First-principles data

Within SOGGA11, AlN4Sc2Y (Cm) is found to have a formation energy of -1.49 eV per atom.
AlCo5 (P4/mmm) (in the unit cell of Pt5Al) was studied in HSE06, where its net magnetic moment equals 1.71 μB per atom.
AlB2-type niobium diboride (+1.2% (10-10) biaxial strain) was studied in PBEsol, where its volume equals 9.3 Å³ per atom.
Within MACE-MPA-0 (machine-learned potential), AsHfMn2P (P4/nmm) is found to have a bulk modulus of 129 GPa.
delafossite CoCuO2 (R-3m) was studied in vdW-DF-cx, where its calculated band gap equals 0.37 eV.
Within BEEF-vdW, Co5CuTi6 (Immm) is found to have a net magnetic moment of 0.28 μB per atom.
Within r2SCAN+rVV10, a 2D slab of Se3Te5Ti4 (remark: doubtful) is found to have a work function of 5.05 eV.
Nb2Cu (P63/mmc) was studied in r²SCAN, where its density of states within about 0.2 eV of the Fermi level equals 0.863 states/eV per atom.
Pb4SSeTe2 (P4/mmm) was studied in HLE17, where its calculated band gap equals 0.89 eV.
Within PET-OMat-S (machine-learned potential), Cd3Mg2SSe3Te (Cm) is found to have a bulk modulus of 43 GPa.
RbSc2TlSe4 (P-6m2) (on the lattice of RbY2TlSe4) was studied in PBEsol, where its hole mass (harmonic mean over directions) equals 0.546 m_e.
AgIO2Sr2 (R-3m) was studied in PBEsol, where its elastic constant C13 equals 30.92 GPa, its elastic constant C33 equals 83.57 GPa, its elastic constant C44 equals 14.76 GPa, its median energy of the optical transitions equals 6.530 eV, its Poisson's ratio (Hill average) equals 0.336 and its longitudinal speed of sound in a polycrystal equals 3.832 km/s.